the Cd2SeTe (11-20) surface (P3m1) (d_slab = 4.4 Å) was studied in DFT (LDA), where its electron affinity χ equals 3.77 eV.